1. monoclinic HfO2, substitutional titanium impurity at the hafnium site, charge -1, spin 1/2, about C1 symmetry, nucleus: Hf with 7 O at 2.04 to 2.29 Å, 3.22 Å from the atom with the most spin: HSE (remark: hardly checked against measurements for such a metal; the isotropic part lacks core polarization) ¹⁷⁷Hf A-tensor eigenvalue of smallest magnitude 3.75 MHz, intermediate-magnitude principal value of the ¹⁷⁷Hf hyperfine tensor 4.02 MHz, largest-magnitude principal value of the ¹⁷⁷Hf hyperfine tensor 4.43 MHz